DFT (PBEsol) gives RhMoO5 in Pmma an electronic density of states near the Fermi level (within about 0.4 eV) of 0.357 states/eV per atom, a near-E_F spin polarization of 8.29 % and a max. atomic spin moment m_s of 0.156 Bohr magnetons. DFT (PBEsol) gives an yttrium dopant on a lanthanum site (18-fold site) in La2CoPd3Ge4 in P4mm (on 1 of 8 sublattice sites) an electronic density of states near the Fermi level (within about 0.4 eV) of 0.642 states/eV per atom. DFT-LDA gives Ti3As in I-4 an electronic density of states near the Fermi level (within about 0.4 eV) of 0.951 states/eV per atom. HSE12s predicts that KCu4S3 in P4/mmm has an electronic density of states near the Fermi level (within about 0.4 eV) of 0.368 states/eV per atom.